crystal & space group & measured & theory & remark & highest zone-center phonon [cm⁻¹] \\
\hline
rock-salt NbC & Fm-3m & zone-centre TO phonon 17 THz (zone-centre optical mode, TO and LO not distinguished) & DFT-PBEsol & without LO-TO splitting & 543 \\
W2MoSi6 & C222 & - & PET-OMAD-S (machine-learned potential) & without LO-TO splitting & 410 \\